Simulation summary

compound; space group; system; functional; remark; substitution energy [eV]
Mg3Cd5Te8; Pm, monoclinic; Bi replacing Te (site 4 of 8), 1/16 substitution; r2SCAN+rVV10; doubtful: it includes the strain energy of another functional's geometry; 2.4
CdZn3S3Se; P3m1, trigonal; Mg replacing Cd (next to 4 S), 1/8 substitution; r2SCAN; -; -1.8
Sr3FeN3; P63/m, hexagonal; Ba replacing Sr, 1/12 substitution; HSE06; doubtful: it includes the strain energy of another functional's geometry; 0.3
Sr2Pt4Ga3Bi; C222, orthorhombic; Li replacing Ga (4-fold site), 1/9 substitution; r2SCAN; -; -0.6
infinite-layer SrCuO2; P4/mmm; Sc substituting for Sr, 1 in 8; SevenNet-0 (machine-learned potential); -; -1.6
CaMoO4; C2/c; Sc substituting for Mo, 1 in 4; PBEsol; -; 4.4
In4P3As; Pmm2, orthorhombic; S replacing As, 1/4 substitution; optPBE-vdW; doubtful: it includes the strain energy of another functional's geometry; -0.2
CaCu3S3; R-3, rhombohedral; Ba replacing Ca, 1/8 substitution; r2SCAN; -; 0.6
RhCo3Sb12; R-3, rhombohedral; As replacing Sb (next to 1 Co, 1 Rh and 2 Sb), 1/24 substitution; MACE-MPA-0 (machine-learned potential); -; 0.1
BaMg2; P63/mmc, hexagonal; Sr replacing Ba, 1/12 substitution; PBEsol; -; 0.0
HfTa2Nb3N6; P-6m2; S substituting for N (next to 6 Nb), 1 in 24; LDA; doubtful: it includes the strain energy of another functional's geometry; 3.6
Au2ZnAt4; P-42m, tetragonal; Cu replacing Zn, 1/4 substitution; PBEsol; -; 1.0
double perovskite MgLa2GeO6; -; Cr replacing Ge, 1/4 substitution; r2SCAN; -; -0.5
Pd2AuSe3; P-3m1, trigonal; Sb replacing Au, 1/6 substitution; HSE06; -; -0.9
AsS; P212121, orthorhombic; P replacing S (site 1 of 2), 1/16 substitution; rVV10; -; 1.5
τ-MnAl; P4/mmm; As substituting for Al, 1 in 16; r2SCAN+rVV10; -; 0.7